| Crystal | System | Method | Remark | σ_peak (O K-edge absorption, 1st of 4 peaks) [Mb] | σ_peak (O K-edge, 2nd of 4 peaks) [Mb] | Absolute height of the 3rd of 4 oxygen K-edge absorption peaks [Mb] | Oxygen K-edge X-ray absorption cross section at peak 4 of 4 [Mb] |
|---|---|---|---|---|---|---|---|
| low-density amorphous InGaZnO₄ (5.53 g/cm³) | O atom (neighbours Zn at 1.91 Å (which has 4 O), Zn at 2.04 Å (4 O), In at 2.18 Å (6 O), In at 2.25 Å (5 O)), defect-free, melt-quenched sample 1, broadened by 1 eV, energy scale aligned to the experimental peak of ZnO | r2SCAN with half a core hole | not checked against measurements; a learned potential made the glass | 0.77 | 1.02 | 0.86 | 0.42 |